Calculations on a surface In atom (bonded to 3 P; 0.7 Å below the surface's top heavy atom; one of 6 alike) of bare InP(110) with r2SCAN+rVV10 yield an In-P bond length (min) of 2.51 Å and a maximum In–P bond length of 2.52 Å.